DFT results

Compound, Symmetry, Case, Method, Result
CaRuFeSi2, #119, "substitutional cobalt on the iron site (CoFe), site fraction 1/5", r2SCAN, density of states within about 0.4 eV of the Fermi level 0.465 states/eV per atom; spin polarisation near the Fermi level -19.95 %; net spin moment of the cell 8.745 μB; largest spin moment on one atom 2.443 μB
SrAs3, #12, "substitutional silicon on the arsenic site (SiAs) (3-fold site), site fraction 1/48", r2SCAN+D3(BJ)-ATM, density of states within about 0.4 eV of the Fermi level 0.089 states/eV per atom
In7As3Sb4, #12, "substitutional silicon on the indium site (SiIn) (next to 1 As and 5 Sb), site fraction 1/21", r2SCAN, density of states within about 0.4 eV of the Fermi level 0.468 states/eV per atom
ZrTa2NbN4, #187, "neutral hydrogen at an interstitial site (H_i), 32-site supercell", vdW-DF-cx, density of states within about 0.4 eV of the Fermi level 0.245 states/eV per atom
SrPtAuIn, #160, -, r2SCAN+SOC, density of states within about 0.4 eV of the Fermi level 0.390 states/eV per atom
SrNiCuSi, #187, "substitutional silver on the copper site (AgCu), site fraction 1/8", SG4, density of states within about 0.4 eV of the Fermi level 0.505 states/eV per atom
Nb2C, P-3m1, "Zr substituting for Nb, 1 in 18", PBEsol, density of states within about 0.4 eV of the Fermi level 0.539 states/eV per atom
Au3In4Sn2, #164, "substitutional zinc on the tin site (ZnSn), site fraction 1/8", HSEsol, density of states within about 0.4 eV of the Fermi level 0.275 states/eV per atom
InTe, Fm-3m, "Sn substituting for In, 1 in 16", r2SCAN+SOC, density of states within about 0.4 eV of the Fermi level 0.430 states/eV per atom
PdNiGe2, #11, "substitutional gallium on the germanium site (GaGe) (8-fold site), doped with 6.25% gallium", HSE06, density of states within about 0.4 eV of the Fermi level 0.239 states/eV per atom
MoWB, #127, -, PBEsol, density of states within about 0.4 eV of the Fermi level 0.584 states/eV per atom
CaAu2In, #194, "substitutional tin on the indium site (SnIn), site fraction 1/8", PBEsol, density of states within about 0.4 eV of the Fermi level 0.385 states/eV per atom
La2ScTe2S2, #139, "neutral nitrogen at an interstitial site (N_i), 35-site supercell", r2SCAN, density of states within about 0.4 eV of the Fermi level 0.442 states/eV per atom
Mo10Si5P, #5, -, HSE06, density of states within about 0.4 eV of the Fermi level 0.549 states/eV per atom
Ca2RhN2, #139, -, r2SCAN, density of states within about 0.4 eV of the Fermi level 0.655 states/eV per atom
BaSr4Zn, #123, "substitutional indium on the zinc site (InZn), site fraction 1/4", HISS, density of states within about 0.4 eV of the Fermi level 0.996 states/eV per atom